| crystal | case | theory | remark | mean energy of the minority-spin Ta d level in the conduction band (above the valence band edge) [eV] | bottom of the minority-spin Ta d level in the conduction band (above the valence band edge) [eV] | top of the minority-spin Ta d level in the conduction band (above the valence band edge) [eV] | filling of the minority-spin Ta d level in the conduction band [%] | share on Ta of the minority-spin Ta d level in the conduction band [%] |
|---|---|---|---|---|---|---|---|---|
| cubic SrTiO3 (Pm-3m) with Ta on 12.5% of the Ti sites (2.1×10²¹ cm⁻³) | periodic array of neutral dopants, at the undoped r2SCAN lattice, no spin-orbit coupling | HSE06 on r2SCAN geometries | not checked against measurements; forms that distort the whole host were lower | 6.37 | 6.34 | 6.37 | 0.0 | 53 |